First-principles data

(Li, S) co-doped ZnTe–45% CdTe (10^20.3 cm⁻³ Li, 10^19.5 cm⁻³ S) grown at 1000 °C and anion share 1 / our DFT code (r2SCAN) / log10 of the holes per cm³ 20.23 / log10 of the compensating charge per cm³ 18.73 / log10 of the solubility per cm³ 21.00 / supersaturation -0.166 eV
beryllium-doped c-BN with a doping level of 10^18.6 cm⁻³, grown in 10^−0.5 bar of hydrogen at 1700 °C (anion share 1) and post-annealed at 700 °C / HSE06 (33% exact exchange in cubic BN) defect energies in mass action (remark: hydrogen from H2 or its compound with the anion, whichever gives it the lower chemical potential) / log10 of the holes per cm³ 17.30 / supersaturation -0.0495 eV
GaSb with 10^20.12 zinc dopant atoms per cubic centimetre, synthesized at 695 °C with the anion share set to 0.9 / our DFT code (r2SCAN) / log10 of the holes per cm³ 20.12 / acceptor level 0.0106 eV / supersaturation -0.524 eV
WS2, doped with 10^20.7 cm⁻³ Nb, grown at 1100 °C with anion share 0.65 / VASP (PBEsol) / log10 of the holes per cm³ 20.70 / acceptor level 0.110 eV / supersaturation -0.117 eV